DFT results

Nb2WVS8 [Pmm2] by HSE06+D3(BJ) (remark: doubtful) => spin polarisation near the Fermi level -17.62 %
brookite TiO$_{2}$ (010) surface, 9.2 Å thick by PBEsol => computed band gap 2.6 eV [lab value: bulk TiO2 (brookite, Pbca): band gap = 3.1 eV]
ordered CuIn$_{0.5}$Ga$_{0.5}$S$_{2}$ [#121], Ag replacing Cu (AgCu), with 12.5% silver by GW (G0W0 from r2SCAN) => computed widest gap near the Fermi level 0.932 eV, computed gap between filled and empty levels 0.932 eV
W$_{4}$VCN$_{4}$ [#156], neutral antisite N on the C sublattice (N$_\text{C}$), periodic cell with 40 atoms by r²SCAN (remark: doubtful: the cells may differ in a second way, such as a distortion that only some of them made, so their differences needn't come from the stated change) => density of states within about 0.4 eV of the Fermi level 0.384 states/eV per atom